Simulation summary

Zn_Si in NiSi(111) (Ni/Si-terminated, site depth 2.5 Å), cell edges b₀ < a₀ < c₀ by RPBE on rescaled rev-vdW-DF2 geometries (remark: the same calculation in rev-vdW-DF2 missed its lab check on pure metals) -> substitution energy (Zn taken from solid Zn, Si returned to solid Si) 0.74 eV, segregation energy (from the like site 4.9 Å deep, negative if this site is favored) 0.12 eV
single substitutional Zn impurity in the surface plane of Ir(100) by BEEF-vdW on rescaled rev-vdW-DF2 geometries (remark: the same calculation in rev-vdW-DF2 missed its lab check on pure metals; the real surface reconstructs, unlike this one) -> substitution energy (Zn taken from solid Zn, Ir returned to solid Ir) -0.92 eV, segregation energy (from the like site 3.8 Å deep, negative if this site is favored) -0.93 eV